DFT results

| crystal | space group | case | theory | WF [eV] |
|---|---|---|---|---|
| ScCuGe(10-10) | P-62m | terminated by a half layer of Cu, with Ge beneath | r2SCAN meta-GGA | 4.40 |
| Ti2S3 | C2/m | (010) surface, ending in TiS2 over Ti2S2 | r2SCAN meta-GGA | 4.59 |
| SrCaGa2N2(100) | P4mm | terminated by a half layer of SrGaN, with CaGaN beneath | r2SCAN meta-GGA | 2.67 |
| Y2Sc3Rh2(001) | C2/m | terminated by a half layer of Sc, with Y beneath | r2SCAN meta-GGA | 3.19 |